First-principles data

r²SCAN run on Zr₂N₂Se in P6₃/mmc, #194 finished: shear modulus = 76 GPa, Young modulus = 197 GPa